Calculated properties

## Ir(MeCp)(chd) adsorbed on Ir(111), chd: 1,3-cyclohexadiene
r2SCAN+rVV10//rev-vdW-DF2 results
remark: the same calculation in rev-vdW-DF2 missed its lab check on binding energies
adsorption Gibbs free energy ΔG_ads(T, p) at T = 200 °C and p = 10 Pa, harmonic approximation: -0.18 eV
adsorption Gibbs free energy ΔG_ads(T, p) at T = 300 °C and p = 10 Pa, harmonic approximation: 0.12 eV
adsorption Gibbs free energy ΔG_ads(T, p) at T = 400 °C and p = 10 Pa, harmonic approximation: 0.41 eV

## atomic Cl adsorbed on Ni-terminated δ-Ni2Si(100) (axes b < a < c)
optB88-vdW//rev-vdW-DF2 results
remark: the same calculation in rev-vdW-DF2 missed its lab check on binding energies
adsorption Gibbs free energy ΔG_ads(T, p) at T = 200 °C and p = 10 Pa, harmonic approximation: -2.51 eV
adsorption Gibbs free energy ΔG_ads(T, p) at T = 300 °C and p = 10 Pa, harmonic approximation: -2.30 eV
adsorption Gibbs free energy ΔG_ads(T, p) at T = 400 °C and p = 10 Pa, harmonic approximation: -2.09 eV

## SiCl3CH3 on tetragonal WSi2(112) with Si termination
optB88-vdW//rev-vdW-DF2 results
remark: the same calculation in rev-vdW-DF2 missed its lab check on binding energies
adsorption Gibbs free energy ΔG_ads(T, p) at T = 200 °C and p = 10 Pa, harmonic approximation: 0.67 eV
adsorption Gibbs free energy ΔG_ads(T, p) at T = 300 °C and p = 10 Pa, harmonic approximation: 0.90 eV
adsorption Gibbs free energy ΔG_ads(T, p) at T = 400 °C and p = 10 Pa, harmonic approximation: 1.14 eV

## Al(CH3CH(CH2)CH3)2Cl(ads) on aluminum/scandium-terminated Al3Sc(111)
optB88-vdW//rev-vdW-DF2 results
remark: the same calculation in rev-vdW-DF2 missed its lab check on binding energies
adsorption Gibbs free energy ΔG_ads(T, p) at T = 200 °C and p = 10 Pa, harmonic approximation: -0.54 eV
adsorption Gibbs free energy ΔG_ads(T, p) at T = 300 °C and p = 10 Pa, harmonic approximation: -0.24 eV
adsorption Gibbs free energy ΔG_ads(T, p) at T = 400 °C and p = 10 Pa, harmonic approximation: 0.06 eV

## CH3 on Si/Ti-terminated Ti5Si3(0001)
rev-vdW-DF2 results
remark: this method missed its lab check on binding energies; the program warned about an electronic state
adsorption Gibbs free energy ΔG_ads(T, p) at T = 200 °C and p = 10 Pa, harmonic approximation: -1.93 eV
adsorption Gibbs free energy ΔG_ads(T, p) at T = 300 °C and p = 10 Pa, harmonic approximation: -1.68 eV
adsorption Gibbs free energy ΔG_ads(T, p) at T = 400 °C and p = 10 Pa, harmonic approximation: -1.42 eV

## SiF2 adsorbed on Si-terminated hexagonal MoSi2(10-11)
RPBE//rev-vdW-DF2 results
remark: the same calculation in rev-vdW-DF2 missed its lab check on binding energies
adsorption Gibbs free energy ΔG_ads(T, p) at T = 200 °C and p = 10 Pa, harmonic approximation: -0.35 eV
adsorption Gibbs free energy ΔG_ads(T, p) at T = 300 °C and p = 10 Pa, harmonic approximation: -0.10 eV
adsorption Gibbs free energy ΔG_ads(T, p) at T = 400 °C and p = 10 Pa, harmonic approximation: 0.15 eV

## Al(C2H5)2Cl on the Al-terminated (110) surface of Al3Ta
rev-vdW-DF2 results
remark: this method missed its lab check on binding energies; some starts fell apart, so it may be short-lived
adsorption Gibbs free energy ΔG_ads(T, p) at T = 200 °C and p = 10 Pa, harmonic approximation: -0.28 eV
adsorption Gibbs free energy ΔG_ads(T, p) at T = 300 °C and p = 10 Pa, harmonic approximation: 0.01 eV
adsorption Gibbs free energy ΔG_ads(T, p) at T = 400 °C and p = 10 Pa, harmonic approximation: 0.29 eV

## Al(CH3)Br2 adsorbed on the Mo(111) surface
rev-vdW-DF2 results
remark: this method missed its lab check on binding energies
adsorption Gibbs free energy ΔG_ads(T, p) at T = 200 °C and p = 10 Pa, harmonic approximation: -2.34 eV
adsorption Gibbs free energy ΔG_ads(T, p) at T = 300 °C and p = 10 Pa, harmonic approximation: -2.06 eV
adsorption Gibbs free energy ΔG_ads(T, p) at T = 400 °C and p = 10 Pa, harmonic approximation: -1.78 eV

## single-atom Cl adsorbate on the mixed N+Ti termination of TiN(100)
r2SCAN+rVV10//rev-vdW-DF2 results
remark: the same calculation in rev-vdW-DF2 missed its lab check on binding energies
adsorption Gibbs free energy ΔG_ads(T, p) at T = 200 °C and p = 10 Pa, harmonic approximation: -3.23 eV
adsorption Gibbs free energy ΔG_ads(T, p) at T = 300 °C and p = 10 Pa, harmonic approximation: -3.03 eV
adsorption Gibbs free energy ΔG_ads(T, p) at T = 400 °C and p = 10 Pa, harmonic approximation: -2.83 eV

## CH2NH on Co/Si-terminated CoSi(100)
r2SCAN+rVV10//rev-vdW-DF2 results
remark: the same calculation in rev-vdW-DF2 missed its lab check on binding energies; the slab's lower magnetic state isn't used
adsorption Gibbs free energy ΔG_ads(T, p) at T = 200 °C and p = 10 Pa, harmonic approximation: -0.87 eV
adsorption Gibbs free energy ΔG_ads(T, p) at T = 300 °C and p = 10 Pa, harmonic approximation: -0.60 eV
adsorption Gibbs free energy ΔG_ads(T, p) at T = 400 °C and p = 10 Pa, harmonic approximation: -0.33 eV

## I2 on the Si-terminated (111) surface of NiSi2
r2SCAN+rVV10//rev-vdW-DF2 results
remark: the same calculation in rev-vdW-DF2 missed its lab check on binding energies
adsorption Gibbs free energy ΔG_ads(T, p) at T = 200 °C and p = 10 Pa, harmonic approximation: 0.20 eV
adsorption Gibbs free energy ΔG_ads(T, p) at T = 300 °C and p = 10 Pa, harmonic approximation: 0.43 eV
adsorption Gibbs free energy ΔG_ads(T, p) at T = 400 °C and p = 10 Pa, harmonic approximation: 0.66 eV

## c-C(CHCH2)CHCHCHCHCH/Ru(10-11)
rev-vdW-DF2 results
remark: this method missed its lab check on binding energies
adsorption Gibbs free energy ΔG_ads(T, p) at T = 200 °C and p = 10 Pa, harmonic approximation: -2.58 eV
adsorption Gibbs free energy ΔG_ads(T, p) at T = 300 °C and p = 10 Pa, harmonic approximation: -2.25 eV
adsorption Gibbs free energy ΔG_ads(T, p) at T = 400 °C and p = 10 Pa, harmonic approximation: -1.94 eV

## SiI3CH3 bound to the Si-terminated (210) face of HfSi (unit cell with b < c < a)
RPBE//rev-vdW-DF2 results
remark: the same calculation in rev-vdW-DF2 missed its lab check on binding energies; an adsorbate has partly split; some starts fell apart, so it may be short-lived
adsorption Gibbs free energy ΔG_ads(T, p) at T = 200 °C and p = 10 Pa, harmonic approximation: 0.57 eV
adsorption Gibbs free energy ΔG_ads(T, p) at T = 300 °C and p = 10 Pa, harmonic approximation: 0.83 eV
adsorption Gibbs free energy ΔG_ads(T, p) at T = 400 °C and p = 10 Pa, harmonic approximation: 1.09 eV

## atomic I adsorbed on Si-terminated TiSi(210) (axes b < c < a)
rev-vdW-DF2 results
remark: this method missed its lab check on binding energies
adsorption Gibbs free energy ΔG_ads(T, p) at T = 200 °C and p = 10 Pa, harmonic approximation: -1.74 eV
adsorption Gibbs free energy ΔG_ads(T, p) at T = 300 °C and p = 10 Pa, harmonic approximation: -1.54 eV
adsorption Gibbs free energy ΔG_ads(T, p) at T = 400 °C and p = 10 Pa, harmonic approximation: -1.34 eV

## CH3CCH adsorbed on the Cu(111) surface
RPBE//rev-vdW-DF2 results
remark: the same calculation in rev-vdW-DF2 missed its lab check on binding energies
adsorption Gibbs free energy ΔG_ads(T, p) at T = 200 °C and p = 10 Pa, harmonic approximation: 0.77 eV
adsorption Gibbs free energy ΔG_ads(T, p) at T = 300 °C and p = 10 Pa, harmonic approximation: 1.03 eV
adsorption Gibbs free energy ΔG_ads(T, p) at T = 400 °C and p = 10 Pa, harmonic approximation: 1.28 eV

## atomic F adsorbed on Si-terminated TaSi2(10-12)
RPBE//rev-vdW-DF2 results
remark: the same calculation in rev-vdW-DF2 missed its lab check on binding energies
adsorption Gibbs free energy ΔG_ads(T, p) at T = 200 °C and p = 10 Pa, harmonic approximation: -3.69 eV
adsorption Gibbs free energy ΔG_ads(T, p) at T = 300 °C and p = 10 Pa, harmonic approximation: -3.49 eV
adsorption Gibbs free energy ΔG_ads(T, p) at T = 400 °C and p = 10 Pa, harmonic approximation: -3.28 eV

## atomic I adsorbed on Ni/Si-terminated NiSi(010) (axes b < a < c)
rev-vdW-DF2 results
remark: this method missed its lab check on binding energies
adsorption Gibbs free energy ΔG_ads(T, p) at T = 200 °C and p = 10 Pa, harmonic approximation: -1.72 eV
adsorption Gibbs free energy ΔG_ads(T, p) at T = 300 °C and p = 10 Pa, harmonic approximation: -1.52 eV
adsorption Gibbs free energy ΔG_ads(T, p) at T = 400 °C and p = 10 Pa, harmonic approximation: -1.32 eV

## SiF4 on CsCl-type RuSi(110) terminated by both Ru and Si
rev-vdW-DF2 results
remark: this method missed its lab check on binding energies
adsorption Gibbs free energy ΔG_ads(T, p) at T = 200 °C and p = 10 Pa, harmonic approximation: 0.87 eV
adsorption Gibbs free energy ΔG_ads(T, p) at T = 300 °C and p = 10 Pa, harmonic approximation: 1.08 eV
adsorption Gibbs free energy ΔG_ads(T, p) at T = 400 °C and p = 10 Pa, harmonic approximation: 1.28 eV

## Ir(CH2CHCH2)3 adsorbed at the (011) face of IrSi with Si termination (axis convention b < a < c)
r2SCAN+rVV10//rev-vdW-DF2 results
remark: the same calculation in rev-vdW-DF2 missed its lab check on binding energies
adsorption Gibbs free energy ΔG_ads(T, p) at T = 200 °C and p = 10 Pa, harmonic approximation: -1.13 eV
adsorption Gibbs free energy ΔG_ads(T, p) at T = 300 °C and p = 10 Pa, harmonic approximation: -0.83 eV
adsorption Gibbs free energy ΔG_ads(T, p) at T = 400 °C and p = 10 Pa, harmonic approximation: -0.53 eV

## Al(CH2CHCH2)(C2H5)2 on Al/Co-terminated CoAl(110)
optB88-vdW//rev-vdW-DF2 results
remark: the same calculation in rev-vdW-DF2 missed its lab check on binding energies; a bond is so stretched that an adsorbate may be little more than its pieces
adsorption Gibbs free energy ΔG_ads(T, p) at T = 200 °C and p = 10 Pa, harmonic approximation: -1.36 eV
adsorption Gibbs free energy ΔG_ads(T, p) at T = 300 °C and p = 10 Pa, harmonic approximation: -1.07 eV
adsorption Gibbs free energy ΔG_ads(T, p) at T = 400 °C and p = 10 Pa, harmonic approximation: -0.78 eV

## RhCl3 adsorbed on the Rh(211) surface
RPBE//rev-vdW-DF2 results
remark: the same calculation in rev-vdW-DF2 missed its lab check on binding energies; some starts fell apart, so it may be short-lived
adsorption Gibbs free energy ΔG_ads(T, p) at T = 200 °C and p = 10 Pa, harmonic approximation: -2.82 eV
adsorption Gibbs free energy ΔG_ads(T, p) at T = 300 °C and p = 10 Pa, harmonic approximation: -2.53 eV
adsorption Gibbs free energy ΔG_ads(T, p) at T = 400 °C and p = 10 Pa, harmonic approximation: -2.25 eV

## NO adsorbed on the Ni(111) surface
r2SCAN+rVV10//rev-vdW-DF2 results
remark: the same calculation in rev-vdW-DF2 missed its lab check on binding energies
adsorption Gibbs free energy ΔG_ads(T, p) at T = 200 °C and p = 10 Pa, harmonic approximation: -1.32 eV
adsorption Gibbs free energy ΔG_ads(T, p) at T = 300 °C and p = 10 Pa, harmonic approximation: -1.07 eV
adsorption Gibbs free energy ΔG_ads(T, p) at T = 400 °C and p = 10 Pa, harmonic approximation: -0.82 eV

## chd adsorbed on Al-terminated RuAl(100), chd: 1,3-cyclohexadiene
rev-vdW-DF2 results
remark: this method missed its lab check on binding energies
adsorption Gibbs free energy ΔG_ads(T, p) at T = 200 °C and p = 10 Pa, harmonic approximation: -0.38 eV
adsorption Gibbs free energy ΔG_ads(T, p) at T = 300 °C and p = 10 Pa, harmonic approximation: -0.09 eV
adsorption Gibbs free energy ΔG_ads(T, p) at T = 400 °C and p = 10 Pa, harmonic approximation: 0.19 eV

## PF3 on Co/Si-terminated CoSi2(110)
rev-vdW-DF2 results
remark: this method missed its lab check on binding energies
adsorption Gibbs free energy ΔG_ads(T, p) at T = 200 °C and p = 10 Pa, harmonic approximation: -0.18 eV
adsorption Gibbs free energy ΔG_ads(T, p) at T = 300 °C and p = 10 Pa, harmonic approximation: 0.07 eV
adsorption Gibbs free energy ΔG_ads(T, p) at T = 400 °C and p = 10 Pa, harmonic approximation: 0.32 eV

## CH3CHCH2 adsorbed on the Co(0001) surface
r2SCAN+rVV10//rev-vdW-DF2 results
remark: the same calculation in rev-vdW-DF2 missed its lab check on binding energies
adsorption Gibbs free energy ΔG_ads(T, p) at T = 200 °C and p = 10 Pa, harmonic approximation: -0.07 eV
adsorption Gibbs free energy ΔG_ads(T, p) at T = 300 °C and p = 10 Pa, harmonic approximation: 0.20 eV
adsorption Gibbs free energy ΔG_ads(T, p) at T = 400 °C and p = 10 Pa, harmonic approximation: 0.47 eV

## CO2 adsorbed on Al-terminated Al3Ti(110)
optB88-vdW//rev-vdW-DF2 results
remark: the same calculation in rev-vdW-DF2 missed its lab check on binding energies
adsorption Gibbs free energy ΔG_ads(T, p) at T = 200 °C and p = 10 Pa, harmonic approximation: 0.27 eV
adsorption Gibbs free energy ΔG_ads(T, p) at T = 300 °C and p = 10 Pa, harmonic approximation: 0.51 eV
adsorption Gibbs free energy ΔG_ads(T, p) at T = 400 °C and p = 10 Pa, harmonic approximation: 0.76 eV

## AlH(CH3)Cl on Al/Ir-terminated IrAl(110)
optB88-vdW//rev-vdW-DF2 results
remark: the same calculation in rev-vdW-DF2 missed its lab check on binding energies; a bond is so stretched that an adsorbate may be little more than its pieces
adsorption Gibbs free energy ΔG_ads(T, p) at T = 200 °C and p = 10 Pa, harmonic approximation: -1.63 eV
adsorption Gibbs free energy ΔG_ads(T, p) at T = 300 °C and p = 10 Pa, harmonic approximation: -1.37 eV
adsorption Gibbs free energy ΔG_ads(T, p) at T = 400 °C and p = 10 Pa, harmonic approximation: -1.10 eV

## NO on the Si-terminated (021) facet of TiSi2 in the C49 structure (axis convention a < c < b)
r2SCAN+rVV10//rev-vdW-DF2 results
remark: the same calculation in rev-vdW-DF2 missed its lab check on binding energies; the surface itself rearranges
adsorption Gibbs free energy ΔG_ads(T, p) at T = 200 °C and p = 10 Pa, harmonic approximation: -1.44 eV
adsorption Gibbs free energy ΔG_ads(T, p) at T = 300 °C and p = 10 Pa, harmonic approximation: -1.18 eV
adsorption Gibbs free energy ΔG_ads(T, p) at T = 400 °C and p = 10 Pa, harmonic approximation: -0.92 eV

## CH2NH adsorbate on Al-terminated γ-TiAl (110)
optB88-vdW//rev-vdW-DF2 results
remark: the same calculation in rev-vdW-DF2 missed its lab check on binding energies
adsorption Gibbs free energy ΔG_ads(T, p) at T = 200 °C and p = 10 Pa, harmonic approximation: -0.27 eV
adsorption Gibbs free energy ΔG_ads(T, p) at T = 300 °C and p = 10 Pa, harmonic approximation: 0.01 eV
adsorption Gibbs free energy ΔG_ads(T, p) at T = 400 °C and p = 10 Pa, harmonic approximation: 0.28 eV

## MoOBr/β-Mo2N(001) (mixed Mo/N termination)
RPBE//rev-vdW-DF2 results
remark: the same calculation in rev-vdW-DF2 missed its lab check on binding energies
adsorption Gibbs free energy ΔG_ads(T, p) at T = 200 °C and p = 10 Pa, harmonic approximation: -2.95 eV
adsorption Gibbs free energy ΔG_ads(T, p) at T = 300 °C and p = 10 Pa, harmonic approximation: -2.64 eV
adsorption Gibbs free energy ΔG_ads(T, p) at T = 400 °C and p = 10 Pa, harmonic approximation: -2.34 eV

## PtCl2 adsorbed at the (011) face of PtSi with Si termination (axis convention b < a < c)
RPBE//rev-vdW-DF2 results
remark: the same calculation in rev-vdW-DF2 missed its lab check on binding energies
adsorption Gibbs free energy ΔG_ads(T, p) at T = 200 °C and p = 10 Pa, harmonic approximation: -2.32 eV
adsorption Gibbs free energy ΔG_ads(T, p) at T = 300 °C and p = 10 Pa, harmonic approximation: -2.07 eV
adsorption Gibbs free energy ΔG_ads(T, p) at T = 400 °C and p = 10 Pa, harmonic approximation: -1.82 eV

## Al(C2H5)3 adsorbed on θ-CuAl2(001) with Al termination
optB88-vdW//rev-vdW-DF2 results
remark: the same calculation in rev-vdW-DF2 missed its lab check on binding energies
adsorption Gibbs free energy ΔG_ads(T, p) at T = 200 °C and p = 10 Pa, harmonic approximation: 0.09 eV
adsorption Gibbs free energy ΔG_ads(T, p) at T = 300 °C and p = 10 Pa, harmonic approximation: 0.37 eV
adsorption Gibbs free energy ΔG_ads(T, p) at T = 400 °C and p = 10 Pa, harmonic approximation: 0.65 eV